C18H26Lu2N2O20 (space group P-1, No. 2) was studied in r2SCAN+rVV10, where its bulk modulus B equals 18 GPa.
GdRu3B2 (space group P6/mmm, No. 191) was studied in r2SCAN meta-GGA, where its stiffness matrix element C11 equals 356 GPa, its stiffness matrix element C12 equals 200 GPa, its stiffness matrix element C13 equals 141 GPa, its stiffness matrix element C33 equals 389 GPa and its stiffness matrix element C44 equals 113 GPa.
CaRuBN (space group P4/nmm, No. 129) was studied in r2SCAN meta-GGA, where its electron occupation of the 4d subshell per ruthenium atom equals 7.3, its band center ε_4d − E_F of occupied Ru states equals -2.76 eV, its electron occupation of the 2p subshell per boron atom equals 2.1, its band center ε_2p − E_F of occupied B states equals -4.42 eV, its electron occupation of the 2p subshell per nitrogen atom equals 4.4 and its band center ε_2p − E_F of occupied N states equals -3.37 eV.
Within r2SCAN+U, Al2V2O7 (space group C2/c, No. 15) is found to have a Weiss temperature of 252 K.
MnCu6Zn (space group C2/m, No. 12) was studied in r2SCAN meta-GGA, where its Cu–Cu nearest-neighbor distance equals 2.55 Å, its shortest Cu–Zn distance equals 2.56 Å and its shortest Mn–Cu distance equals 2.57 Å.
Within r2SCAN meta-GGA, NaLi2Ba3H9 (space group P-3m1) is found to have an electron effective mass for density of states calculations of 0.89 m0, a CB effective density of states at 300 K of 2.1e+19 cm^-3, an energy of the next conduction band above the lowest one of 0.86 eV, an effective mass (holes) of 0.51 m0, a valence-band density-of-states effective mass of 1.1 m0 and a N_V (300 K) of 2.7e+19 cm^-3.
Yb2CoIrO6 (space group C2/m, No. 12) was studied in r2SCAN+U, where its shortest Ir–O distance equals 1.99 Å, its shortest Co–O distance equals 2.00 Å and its shortest Yb–O distance equals 2.21 Å.
Within r2SCAN+rVV10, C16H15FN2Pd (space group C2/c, No. 15) is found to have an energy above the hull (EAH) of 224 meV atom⁻¹, an atomization energy per atom of 5.01 eV/atom and a calculated density of 1.73 g/cc.
C4H9Cl2N3Pt (space group C2/c, No. 15) was studied in r2SCAN+rVV10, where its energy above the hull (EAH) equals 148 meV atom⁻¹, its atomization energy per atom equals 4.28 eV/atom, its calculated density equals 2.93 g/cc and its SOC-corrected formation energy equals -0.326 eV/atom.
Mg3MoN3 (space group Cmcm, No. 63) was studied in r2SCAN meta-GGA, where its mean Bader atomic volume of magnesium equals 5.0 Å^3, its mean Bader atomic volume of molybdenum equals 20.5 Å^3 and its mean Bader atomic volume of nitrogen equals 16.0 Å^3.
Within r2SCAN meta-GGA, Na(H2SeO3)(HSeO3) (space group Pc, No. 7) is found to have a formation energy per atom of -1.03 eV/atom. In experiments on Na(H2SeO3)(HSeO3) (P21/c), the formation enthalpy is -1316.6 kJ/mol (single crystal, 298.15 K, solution/reaction calorimetry).
YAl5 (space group P6_322, No. 182) was studied in r2SCAN meta-GGA, where its stiffness matrix element C11 equals 126 GPa, its stiffness matrix element C12 equals 64.2 GPa, its stiffness matrix element C13 equals 51.9 GPa, its stiffness matrix element C33 equals 167 GPa and its stiffness matrix element C44 equals 52.3 GPa.
Within r2SCAN meta-GGA, La4Ag3Si (space group P4/mmm) is found to have an electron occupation of the 3p subshell per silicon atom of 2.8 and a band center ε_3p − E_F of occupied Si states of -1.66 eV.
La6As3PSe2 (space group C2/m, No. 12) was studied in r2SCAN+rVV10 (remark: metallic, and in good metals electrons carry most of the heat), where its bulk-to-shear modulus ratio equals 1.71, its longitudinal wave speed c_L equals 4.70 km s⁻¹, its S-wave velocity V_S equals 2.70 km s⁻¹, its mean sound velocity v_m equals 3.00 km s⁻¹, its Debye temperature θ_D equals 291 K and its minimum lattice contribution to the thermal conductivity equals 0.60 W/m·K.
CaAs4 (space group P4_12_12, No. 92) was studied in r2SCAN+rVV10 shifted to the HSE06 gap, where its n_∞ equals 3.01, its electronic dielectric constant equals 9.09, its n(589 nm) equals 3.70, its optical anisotropy Δn in the long-wavelength limit equals 0.025, its birefringence at 589 nm equals 0.029 and its photon energy at which the direct absorption coefficient reaches 1 μm⁻¹ equals 1.87 eV.
NiMn2Fe3(PO4)6 (space group P1, No. 1) was studied in r2SCAN+U, where its stiffness matrix element C24 equals 16.0 GPa, its stiffness matrix element C25 equals 3.7 GPa, its stiffness matrix element C26 equals 20.8 GPa, its stiffness matrix element C34 equals 6.0 GPa, its stiffness matrix element C35 equals -14.0 GPa and its stiffness matrix element C36 equals 12.6 GPa.
Within r2SCAN+rVV10, C2H2N8O3Pb (space group C2/c, No. 15) is found to have a formation energy per atom of -0.08 eV/atom.
Within r2SCAN meta-GGA, Ti2NiRu (space group P4/mmm, No. 123) is found to have a stiffness matrix element C11 of 330 GPa, a stiffness matrix element C12 of 133 GPa, a stiffness matrix element C13 of 137 GPa, a stiffness matrix element C33 of 283 GPa, a stiffness matrix element C44 of 77.8 GPa and a stiffness matrix element C66 of 78.4 GPa.
NaTlCuCl6 (space group C2, No. 5) was studied in r2SCAN+U+rVV10, where its EFG V_zz (Na) equals 0.32 ×10²¹ V/m², its η of the EFG at Na equals 0.67, its Na quadrupolar coupling constant C_Q (absolute value) equals 0.803 MHz, its frequency of the uppermost Na NQR line equals 0.430 MHz, its EFG V_zz (Tl) equals 16.4 ×10²¹ V/m² and its η of the EFG at Tl equals 0.29.
Within r2SCAN+rVV10, Rb4AuBr3 (space group Cmmm) is found to have a c-axis electron effective mass of 0.42 m0, an electron effective mass along b of 1.4 m0 and an electron effective mass along the a axis of 2.5 m0.
YPt7Sb2 (space group I4/mmm, No. 139) was studied in r2SCAN meta-GGA (remark: metallic, and in good metals electrons carry most of the heat), where its bulk-to-shear modulus ratio equals 2.95, its longitudinal wave speed c_L equals 4.09 km s⁻¹, its S-wave velocity V_S equals 1.98 km s⁻¹, its mean sound velocity v_m equals 2.22 km s⁻¹, its Debye temperature θ_D equals 250 K and its minimum lattice contribution to the thermal conductivity equals 0.64 W/m·K.
Ba2BiPdO6 (space group C2/m, No. 12) was studied in r2SCAN meta-GGA, where its bulk-to-shear modulus ratio equals 3.26, its longitudinal wave speed c_L equals 4.41 km s⁻¹, its S-wave velocity V_S equals 2.06 km s⁻¹, its mean sound velocity v_m equals 2.32 km s⁻¹, its Debye temperature θ_D equals 273 K and its minimum lattice contribution to the thermal conductivity equals 0.74 W/m·K.
Within r2SCAN+rVV10, C12H14Cu3I3N4S (space group P-1, No. 2) is found to have a slope of E_g versus pressure of -43.1 meV/GPa, a calculated dE_g/d ln V of 0.63 eV, a calculated change in the smallest direct energy gap per unit volumetric strain of 0.60 eV and a bulk modulus B of 14.6 GPa.
Within r2SCAN meta-GGA, SrPdSn2Ge (space group I4mm, No. 107) is found to have a mean atomic volume of 24.2 A^3/atom.
Li6PuO6 (space group R-3m, No. 166) was studied in r2SCAN+U, where its EFG V_zz (Li) equals 0.152 ×10²¹ V/m², its η of the EFG at Li equals 0.04, its Li quadrupolar coupling constant C_Q (absolute value) equals 0.147 MHz, its frequency of the uppermost Li NQR line equals 0.073 MHz, its EFG V_zz (O) equals 3.80 ×10²¹ V/m² and its η of the EFG at O equals 0.73.
In3AlO6 (space group R-3, No. 148) was studied in r2SCAN + spin-orbit coupling, where its valence-band spin splitting Δ_v equals 0.00 meV, its VB spin-splitting coefficient α equals 0.00 eV Å, its conduction band spin-splitting energy equals 0.00 meV and its k-linear conduction-band spin-splitting coefficient equals 0.00 eV Å.
Tl2PbP2O7 (space group R32) was studied in r2SCAN meta-GGA, where its in-plane (ab) hole effective mass equals 0.63 m0 and its hole effective mass along the c axis equals 0.86 m0.
Within r2SCAN+U+rVV10, ZnCo2Cl6 (space group C2/c, No. 15) is found to have a net magnetic moment μ of 0.00 Bohr magnetons per atom.
KSbClF3 (space group Pbca, No. 61) was studied in r2SCAN meta-GGA, where its electron occupation of the 3p subshell per chlorine atom equals 5.6, its mean energy of the filled chlorine 3p states measured from the valence band edge equals -0.93 eV, its electron occupation of the 2p subshell per fluorine atom equals 5.6 and its mean energy of the filled fluorine 2p states measured from the valence band edge equals -3.58 eV.
Ni2RhPd (space group P4/mmm, No. 123) was studied in r2SCAN meta-GGA, where its bulk modulus B equals 212 GPa.
MoFe4Cu (space group F-43m, No. 216) was studied in r2SCAN meta-GGA, where its electron occupation of the 4d subshell per molybdenum atom equals 5.4, its band center ε_4d − E_F of occupied Mo states equals -2.92 eV, its electron occupation of the 3d subshell per iron atom equals 6.8, its band center ε_3d − E_F of occupied Fe states equals -2.64 eV, its electron occupation of the 3d subshell per copper atom equals 9.7 and its band center ε_3d − E_F of occupied Cu states equals -3.10 eV.
Mg4PdAg (space group P4/mmm, No. 123) was studied in r2SCAN meta-GGA, where its calculated band gap E_g equals 0.00 eV.